Crystal; Symmetry; Theory; DOS within ~0.4 eV of EF [states/eV per atom]
C5NZr6; P-3m1, no. 164; PW91; 0.173
BiLa4Sb; Cmcm, no. 63; GGA-PBEsol; 1.180